Computed values

## ruthenium cluster (n = 2) on a bare TiN(111) substrate with an titanium-terminated surface, lowest-energy geometry found, no chemical reaction with the support
RPBE results
remark: the same calculation in r2SCAN+rVV10 missed its lab check; the program warned about an electronic state; the slab's magnetism may be an artefact
average adatom–adatom binding energy per atom of the cluster, isolated-adatom reference (positive = attractive): -0.05 eV
energy cost of splitting off one atom as an isolated adatom: -0.09 eV

## Sb_3 cluster on monolayer MoS2, lowest-energy geometry found, no chemical reaction with the support
rev-vdW-DF2 results
remark: the same calculation in r2SCAN+rVV10 missed its lab check
average adatom–adatom binding energy per atom of the cluster, isolated-adatom reference (positive = attractive): 1.63 eV
energy cost of splitting off one atom as an isolated adatom: 2.20 eV
Eb = (E_slab + n E_atom − E_cluster/slab)/n: 2.13 eV